DFT results

Cs2BeO2 (C2/m) by r2SCAN => electron mass (at 19° from the normal to the bc plane) 0.40 m_e, electron mass (along b) 0.46 m_e, electron mass (at 19° from c) 0.47 m_e
Y5Si3C (P6_3/mcm, #193) by r2SCAN => absorption of a small sphere in water (400 to 700 nm) 16 μm²/μm³, absorption of a small sphere in water (700 to 1350 nm) 6.6 μm²/μm³